Calculated properties

the gas-phase dissociative electron attachment e⁻ + YH(NMe2)2 → Y(NMe2)2 + H⁻ was studied in PBE0-D3(BJ)//ωB97X-D3(BJ) (remark: not checked against measurements), where its thermochemical onset at 0 K equals 2.32 eV.
Within CCSD(T)//ωB97X-D3(BJ), the process e⁻ + TiCl3(O2CH) → TiCl3 + O2CH⁻ (dissociative attachment, gas phase) (remark: not checked against measurements; some of this molecule's thresholds have a large triples correction) is found to have a thermochemical onset at 0 K of 0.75 eV.